Calculated properties

r2SCAN on HSE06 geometries predicts that a defect pair of boron replacing carbon and arsenic replacing silicon (B(C)–As(Si)) in 4H-SiC (4H polytype, charge +1, spin 1/2, on the quasi-cubic site of C and the quasi-cubic site of Si, about C1 symmetry, nucleus: Si with 4 C at 1.88 to 1.90 Å, 4.75 Å from the atom with the most spin) (remark: probably depends on the cell's size; rough, as it's sensitive to the k-mesh; the isotropic part lacks core polarization) has an A_iso(²⁹Si) of 7.72 MHz and an anisotropic HF interaction constant b for ²⁹Si (defined by A∥ = a + 2b) of -2.76 MHz.

DFT-HSE06 predicts that Nb on Si's site in beta-Si3N4 (P63/m) (charge 0, spin 1/2, about Cs symmetry, nucleus: Si with 4 N at 1.69 to 1.77 Å, 2.97 Å from the atom with the most spin) (remark: the isotropic part lacks core polarization) has an A_iso(²⁹Si) of -42.7 MHz and an anisotropic HF interaction constant b for ²⁹Si (defined by A∥ = a + 2b) of -1.50 MHz.

DD-PBE0 on HSE06 geometries gives a defect pair of nickel at an interstitial site and a substitutional tin impurity (Ni(i)–Sn(Si)) in diamond cubic Si (charge +1, spin 1/2, about Cs symmetry, nucleus: Si with 3 Si at 2.34 to 2.36 Å, 1 Ni at 2.38 Å and 1 Sn at 2.66 Å, 2.38 Å from the atom with the most spin, mean of 2 alike) (remark: sensitive to the k-mesh; the isotropic part lacks core polarization) an A_iso(²⁹Si) of 1.80 MHz and an anisotropic HF interaction constant b for ²⁹Si (defined by A∥ = a + 2b) of -4.42 MHz.

r2SCAN on HSE06 geometries gives As on Si's site next to Zr on Si's site in α-quartz SiO2 (P3221) (charge 0, spin 1/2, about C1 symmetry, nucleus: Si with 4 O at 1.61 to 1.63 Å, 3.11 Å from the atom with the most spin) (remark: this charge is never the stable one; the isotropic part lacks core polarization) an A_iso(²⁹Si) of -16.8 MHz and an anisotropic HF interaction constant b for ²⁹Si (defined by A∥ = a + 2b) of -2.77 MHz.

PBEsol on HSE06 geometries gives a defect pair of an arsenic vacancy defect and silicon replacing arsenic (v(As)–Si(As)) in zinc blende GaAs (charge +1, spin 1/2, about Cs symmetry, nucleus: Si with 4 Ga at 2.35 to 2.42 Å, part of the defect, 6.15 Å from the atom with the most spin) (remark: this charge is never the stable one; the isotropic part lacks core polarization) an A_iso(²⁹Si) of 1.00 MHz and an anisotropic HF interaction constant b for ²⁹Si (defined by A∥ = a + 2b) of -0.11 MHz.

DFT-HSE06 gives Al on Si's site next to Al on Si's site in Si2N2O (Cmc21) (charge 0, spin 1, about C1 symmetry, nucleus: Si with 1 O at 1.61 Å and 3 N at 1.67 to 1.77 Å, 3.38 Å from the atom with the most spin) (remark: the isotropic part lacks core polarization) an A_iso(²⁹Si) of 13.8 MHz and an anisotropic HF interaction constant b for ²⁹Si (defined by A∥ = a + 2b) of 0.31 MHz.

r2SCAN on HSE06 geometries gives titanium replacing hafnium (Ti(Hf)) in HfSiO4 (I4_1/amd) (charge -1, spin 1/2, about D2d symmetry, nucleus: Si with 4 O at 1.61 to 1.63 Å, 2.97 Å from the atom with the most spin, mean of 2 alike) (remark: the isotropic part lacks core polarization) an A_iso(²⁹Si) of -0.76 MHz and an anisotropic HF interaction constant b for ²⁹Si (defined by A∥ = a + 2b) of -0.54 MHz.